DFT results

We ran phonons alone in r2SCAN, at 300 K on Zr6C5 (C2/m) and found that its mean free path of conduction electrons at 300 K with the r2SCAN meta-GGA is 11.2 nm. When Lu4S3 (R-3m) is calculated with phonons alone in r2SCAN, at 300 K, the mean free path of conduction electrons at 300 K with the r2SCAN meta-GGA is 5.4 nm. We ran phonons alone in r2SCAN, at 300 K on HfTiN (Cmmm) and found that its mean free path of conduction electrons at 300 K with the r2SCAN meta-GGA is 5.1 nm. We ran phonons alone in r2SCAN, at 300 K on La2Rh3Ga5 (Ibam) and found that its mean free path of conduction electrons at 300 K with the r2SCAN meta-GGA is 4.0 nm. We ran phonons alone in r2SCAN, at 300 K on Ca3Cu6Ga5 (Immm) and found that its mean free path of conduction electrons at 300 K with the r2SCAN meta-GGA is 5.9 nm. When Hf6ON2 (P-31m) is calculated with phonons alone in r2SCAN, at 300 K, the mean free path of conduction electrons at 300 K with the r2SCAN meta-GGA is 4.7 nm. We ran phonons alone in r2SCAN, at 300 K on Ti2AlSi3 (Amm2) and found that its mean free path of conduction electrons at 300 K with the r2SCAN meta-GGA is 11.7 nm. When Ag2Au9In (C2/m) is calculated with phonons alone in r2SCAN, at 300 K, the mean free path of conduction electrons at 300 K with the r2SCAN meta-GGA is 16.7 nm. When Zr8O3N2 (R-3m) is calculated with phonons alone in r2SCAN, at 300 K, the mean free path of conduction electrons at 300 K with the r2SCAN meta-GGA is 2.6 nm. We ran phonons alone in r2SCAN, at 300 K on anti-CdI2-type dititanium monoxide (P-3m1) and found that its mean free path of conduction electrons at 300 K with the r2SCAN meta-GGA is 8.4 nm. We ran phonons alone in r2SCAN, at 300 K on hafnium lead carbide MAX phase and found that its mean free path of conduction electrons at 300 K with the r2SCAN meta-GGA is 8.3 nm. We ran phonons alone in r2SCAN, at 300 K on CaPdIn2 (Cmcm) and found that its mean free path of conduction electrons at 300 K with the r2SCAN meta-GGA is 10.7 nm. When Sc6As5Se (C2/m) is calculated with phonons alone in r2SCAN, at 300 K, the mean free path of conduction electrons at 300 K with the r2SCAN meta-GGA is 18.8 nm. We ran phonons alone in r2SCAN, at 300 K on Cu4Zn3Ga2 (P4/mmm) and found that its mean free path of conduction electrons at 300 K with the r2SCAN meta-GGA is 13.5 nm. When Nd2Pt4Al3 (Cmce) is calculated with phonons alone in r2SCAN, at 300 K, the mean free path of conduction electrons at 300 K with the r2SCAN meta-GGA is 3.3 nm. We ran phonons alone in r2SCAN, at 300 K on SmMg2Ga4 (Immm) and found that its mean free path of conduction electrons at 300 K with the r2SCAN meta-GGA is 7.9 nm.